Calculated properties

According to r2SCAN meta-GGA, the (111) face of OSn₂Ti₆ [Fm3̄m, No. 225] (9.5 Å thin film) has a surface energy σ of 1.69 J/m^2. According to HSE06 hybrid DFT, the (110) face of FeZn [P4/mmm, No. 123] (10.7 Å thin film) has a calculated band gap E_g of 0.00 eV. According to r2SCAN meta-GGA, ordered CdS₀.₅Te₀.₅ [I4̄2d, No. 122] has an atomic volume of 30.0 Å³/atom. According to DFT-LDA, the (010) surface of ZrNbNiP [P21/m] (8.9 Å film) (remark: doubtful: it includes the strain energy of another functional's geometry) has a surface energy σ of 2.62 J/m^2. At the HSE06 hybrid DFT level, the P_Te defect (next to 2 V and 1 Zr) in a sheet of Te₆V₂Zr (substitution level 1/18) (remark: doubtful) shows a work function Φ of 5.34 eV. At the DFT (PBEsol) level, the (101) face of CeMgSn₂ [I4̄2m, No. 121] (13.5 Å thin film) shows a work function Φ of 3.90 eV. At the HSE06 hybrid DFT level, a (001) film of LiCaAs (about 8 Å thick, with Cd for the outermost Ca) shows an ionization potential (IP) of 4.24 eV. At the HSE06+D3(BJ) level, In3Ga3Se5Te [P3m1] shows a calculated largest energy gap near the Fermi level of 1.072 eV and a calculated highest occupied to lowest unoccupied eigenvalue gap of 1.072 eV. At the r2SCAN meta-GGA level, the (010) face of ClN₂Sr₂ [C2/c, No. 15] (6.1 Å thin film) shows a surface energy σ of 0.71 J/m^2. At the v2-sregTM level, the Al_Fe defect in hcp elemental iron [P6₃/mmc, No. 194] (substitution level 1/36) (remark: doubtful) shows a DOS within ~0.4 eV of E_F of 0.902 states/eV per atom, a spin polarization near E_F of 0.04 % and a highest spin magnetic moment among all atomic sites of 2.011 μ_B. According to r2SCAN meta-GGA, In3Al2AsSb4 [C2] has an atomic volume of 31.2 Å³/atom. At the HSE03 level, the Si_P defect (site 2 of 2) in O₈P₂W [C2/m, No. 12] (substitution level 1/8) shows a calculated highest occupied to lowest unoccupied eigenvalue gap of 1.994 eV, a net μ_spin per cell of 1 μ_B and a highest spin magnetic moment among all atomic sites of 0.456 μ_B. According to r2SCAN+rVV10, the Pb_Ge defect in AlGeV₆ [Pm3̄, No. 200] (substitution level 1/4) has a DOS within ~0.4 eV of E_F of 1.154 states/eV per atom, a spin polarization near E_F of -15.72 %, a net μ_spin per cell of 9.472 μ_B and a highest spin magnetic moment among all atomic sites of 0.427 μ_B. At the HSE06 hybrid DFT level, the neutral Gaᵢ defect in ordered SrAu₂Ga₁.₅Al₀.₅ [P4̄m2, No. 115] (vs. pure elements, 30 atoms/cell) (remark: doubtful: it includes the strain energy of another functional's geometry) shows a formation energy E_f of 1.30 eV. According to HSE03, CaIn₄Pd [Cmcm, No. 63] has a calculated band gap E_g of 0.00 eV. According to HSE06 hybrid DFT, the Ba_La defect in AuInLaSr [F4̄3m, No. 216] (substitution level 1/8) has a substitution energy E_sub of 0.39 eV. At the AM05 level, a sheet of Ga4TeSeS2 (remark: doubtful) shows an electron affinity of 3.60 eV. At the DFT (PBEsol) level, the (110) face of MoPt [Pmma, No. 51] (4.6 Å thin film) shows a work function Φ of 4.89 eV. At the r2SCAN meta-GGA level, a (100) film of Ag₂Au₈Sc (thickness: approx. 14 Å, indexing: ordered cell, substitution: Cu for outermost Ag) shows a work function Φ of 4.59 eV. At the DFT (PBEsol) level, the neutral Hᵢ defect in BMn₂Rh₆ [Fm3̄m, No. 225] (36-atom simulation cell) (remark: doubtful: the result may have an error that comes from the set-up or the analysis) shows a highest spin magnetic moment among all atomic sites of 3.519 μ_B. According to r2SCAN meta-GGA, a sheet of In7GaSe8 has a unit-cell edge length a of 8.007 Å, a length of lattice vector b of 13.87 Å and a thickness d from the bottommost to the topmost atom of 5.445 Å. According to r2SCAN meta-GGA, Mg4In3Al [P4/mmm] has a DOS within ~0.4 eV of E_F of 0.355 states/eV per atom. According to HISS+SOC, the (010) surface of InGa4AlSb6 [Cm] (6.5 Å film) has a calculated min. direct gap of 1.728 eV. According to r2SCAN+D3(BJ)-ATM, the neutral V_Al defect in ordered Ga₀.₅Al₀.₅N [P4/nmm, No. 129] (vs. pure elements, 32 atoms/cell) has a formation energy E_f of 7.89 eV.